First-principles data

Task: estimate the vdW-DF2 result for tetragonal Sr2Sc2O5 in P4/mmm ([100] axis strained uniaxially by -2%) (remark: doubtful).
Answer: hole mass (harmonic mean over directions) 1.255 m_e

Task: estimate the PBEsol result for triclinic CsRb3Cd4O2S4 in P1.
Answer: hole mass (harmonic mean over directions) 0.743 m_e

Task: estimate the LDA result for hexagonal TiSiC2 in P63mc ([11-20] axis strained uniaxially by -1.5%).
Answer: hole mass (harmonic mean over directions) 1.448 m_e

Q: What does rev-vdW-DF2 give for monoclinic SrBi2O4 in C2/m (P = 2 GPa) (remark: doubtful)?
A: The hole mass (harmonic mean over directions) is 1.694 m_e.

Task: estimate the SCAN result for BaSrCa2Sb2O in I4mm.
Answer: hole mass (harmonic mean over directions) 0.258 m_e

Task: estimate the r2SCAN result for orthorhombic LaTiNO2 in Pmma.
Answer: hole mass (harmonic mean over directions) 0.498 m_e

Task: estimate the TASK result for CH4N2O in P21212 (at 0.5 GPa).
Answer: hole mass (harmonic mean over directions) 3.629 m_e

Task: estimate the BEEF-vdW result for TlVF8 in Amm2 (remark: doubtful).
Answer: hole mass (harmonic mean over directions) 0.948 m_e

Task: estimate the PBEsol result for Cs2NbO3F in I4mm.
Answer: hole mass (harmonic mean over directions) 1.660 m_e

Task: estimate the r2SCAN result for rhombohedral KCN in R3m (P = 5 GPa) (remark: doubtful).
Answer: hole mass (harmonic mean over directions) 3.223 m_e

Task: estimate the r2SCAN+rVV10 result for C6H4BCl3N2Se in C2/m (at 1.5 GPa) (remark: doubtful).
Answer: hole mass (harmonic mean over directions) 1.945 m_e

Task: estimate the r2SCAN+D3(BJ)-ATM result for monoclinic C6Cl2N4S2 in P21/c (remark: doubtful).
Answer: hole mass (harmonic mean over directions) 4.616 m_e

Task: estimate the r2SCAN result for tetragonal K3Na2AuO2Te in P-4m2 (under biaxial strain of +2% in the (001) plane).
Answer: hole mass (harmonic mean over directions) 1.654 m_e, energy relative to the unstrained cell 3.550 meV/atom and mean in-plane stress, positive in tension 1.019 GPa

Q: What does PBEsol give for orthorhombic CsAlTe2 in Immm?
A: The hole mass (harmonic mean over directions) is 0.690 m_e.

Q: What does r2SCAN give for monoclinic Sr2BiSbO4BrCl in Pm (P = 2 GPa)?
A: The hole mass (harmonic mean over directions) is 1.401 m_e.

Task: estimate the r2SCAN result for a sheet of Zr3TeSeS4.
Answer: hole mass (harmonic mean over directions) 0.272 m_e